Calculated properties

AlGa6AsSb6 in Imm2, neutral Al self-interstitial (Al_i), 28-atom cell
functional: DFT (PBEsol)
calculated HOMO-LUMO energy gap ΔEHL: 0.000 eV

Ga3Fe in P42/mnm, substitutional Mg on the Ga site (MgGa) (3-fold site), 1 in 24
functional: DFT (PBEsol)
calculated HOMO-LUMO energy gap ΔEHL: 0.000 eV

CdHg2Se3 in Cc
functional: r2SCAN+D3(BJ)
calculated HOMO-LUMO energy gap ΔEHL: 0.000 eV

Mn2Sb2O7 in Fd-3m, S substituting for O (4-fold site), 1 in 28
functional: r2SCAN+rVV10
remark: not the ground state
calculated HOMO-LUMO energy gap ΔEHL: 0.041 eV

Sn3HfS4Se4 in P3m1, neutral S vacancy defect (VS) (site 1 of 4), 36-atom cell
functional: HSE06+D3(BJ)
calculated HOMO-LUMO energy gap ΔEHL: 0.000 eV

trirutile-type Bi2MgO6, substitutional N on the O site (NO) (site 1 of 2), 1 in 24
functional: DFT-LDA
calculated HOMO-LUMO energy gap ΔEHL: 0.000 eV

VCuK2S4 in Fddd, substitutional As on the S site (As_S), 1 in 16
functional: r2SCAN meta-GGA
calculated HOMO-LUMO energy gap ΔEHL: 0.527 eV

ordered MoS0.25Se1.5Te0.25 in P3m1, substitutional As on the Se site (AsSe) (site 2 of 6), 1 in 24
functional: DFT-LDA
calculated HOMO-LUMO energy gap ΔEHL: 0.000 eV

HgP2 in P63/mmc, substitutional Ag on the Hg site (AgHg), 25% Ag
functional: HSE06 hybrid DFT
calculated HOMO-LUMO energy gap ΔEHL: 0.000 eV

HfPtS2Se2 in P3m1, As substituting for Se (next to 3 Pt), 1 in 8
functional: r2SCAN+D3(BJ)
remark: doubtful: the moment doesn't fit the electron count, so bands are partly filled on this k-mesh
calculated HOMO-LUMO energy gap ΔEHL: 0.000 eV

ordered In0.25Ga0.625Al0.125P in P3m1, neutral P vacancy defect (VP) (site 3 of 8), 48-atom cell
functional: r2SCAN+D4
calculated HOMO-LUMO energy gap ΔEHL: 0.000 eV

CrNaRb2Cl6 in Fm-3m, substitutional vanadium on the Cr site, 1 in 4
functional: B3LYP
calculated HOMO-LUMO energy gap ΔEHL: 2.937 eV
total magnetization of the cell: 11 μB
largest on-site spin moment: 2.705 μB

ordered Pb2SnSe2.5Te0.5 in P3m1, substitutional In on the Pb site (InPb) (site 1 of 4), 1 in 12
functional: r2SCAN meta-GGA
remark: doubtful: the moment doesn't fit the electron count, so bands are partly filled on this k-mesh
calculated HOMO-LUMO energy gap ΔEHL: 0.000 eV

Cs2AsTe3 in P21/c, neutral As vacancy defect (VAs), 24-atom cell
functional: evGW0@r2SCAN
calculated HOMO-LUMO energy gap ΔEHL: 1.231 eV

ordered Ge2Sb2S2.5Te2.5 in P1
functional: sX-LDA
remark: doubtful: the k-points may have missed a band edge, or a crossing of bands
calculated HOMO-LUMO energy gap ΔEHL: 0.075 eV

ordered Y3Sc0.5Ga0.5N4 in R-3m, substitutional Si on the N site (SiN) (site 2 of 4), 1 in 24
functional: DFT (PBEsol)
calculated HOMO-LUMO energy gap ΔEHL: 0.000 eV

FrAsH in C2/m, neutral H vacancy defect (VH), 36-atom cell
functional: RS-DDH
calculated HOMO-LUMO energy gap ΔEHL: 1.218 eV
total magnetization of the cell: 1 μB
largest on-site spin moment: 0.233 μB

CdAg2SiSe4 in I-42m, substitutional Sb on the Cd site (SbCd), 1 in 4
functional: HSE06 hybrid DFT
calculated HOMO-LUMO energy gap ΔEHL: 0.000 eV

ordered W0.5Mo0.5S1.5Se0.5 in P-1, substitutional Sb on the Mo site (SbMo), 1 in 4
functional: HSE06+D3(BJ)
remark: doubtful: the cell isn't fully relaxed
calculated HOMO-LUMO energy gap ΔEHL: 0.000 eV
total magnetization of the cell: 1 μB
largest on-site spin moment: 0.175 μB

ordered In0.25Al0.75P0.25As0.75 in P3m1, neutral As vacancy defect (VAs) (site 1 of 6), 48-atom cell
functional: HSE06 hybrid DFT
remark: doubtful
calculated HOMO-LUMO energy gap ΔEHL: 0.000 eV

ordered GaAs0.75Sb0.25 in I-42m, neutral Ga antisite on the As site (GaAs) (site 1 of 2), 40-atom cell
functional: DFT (PBEsol)
calculated HOMO-LUMO energy gap ΔEHL: 0.000 eV

MnUBa2O6 in Fm-3m, substitutional W on the U site (WU), 1 in 4
functional: HISS
calculated HOMO-LUMO energy gap ΔEHL: 2.107 eV
total magnetization of the cell: 20 μB
largest on-site spin moment: 4.128 μB

Cd5Hg3S8 in P3m1, I substituting for S (site 3 of 8), 1 in 24
functional: DFT (PBEsol)
calculated HOMO-LUMO energy gap ΔEHL: 0.000 eV

Zn2MgS3 in P63mc, neutral Mg self-interstitial (Mg_i), 36-atom cell
functional: HSE06 hybrid DFT
calculated HOMO-LUMO energy gap ΔEHL: 1.537 eV